Simulation summary

Crystal & Space group & Functional & Density [g/cm³] & Energy above competing phases [meV/atom] & Cohesive energy [eV/atom] & States at Fermi level [per eV per atom] \\
\hline
Ta$_7$W$_5$ & Cmmm & r2SCAN & 17.80 & 26 & 8.00 & 0.80 \\